Calculated properties

- SnBi (space group Pm-3m): WC (remark: doubtful) density of electronic states g(E) within roughly 0.2 eV on either side of the Fermi level 0.610 states/eV per atom
- Sc₅BN₆ (space group P3m1): DFT (LDA) average electron effective mass 0.39 m_0
- TiVO₃ (space group R3c), (112̄0)-plane biaxial strain: -2.4%: DFT-PBE lattice constant a 4.956 Å, c 14.06 Å, density ρ 4.805 g/cm3, average nearest-neighbor distance ⟨dNN⟩ 1.976 Å, minimum first-shell distance around O 1.970 Å, longest O bond length in the first coordination shell 2.097 Å
- CuSi2 (space group I4/mcm): PET-OMat-S (machine-learned potential) C44 7.09 GPa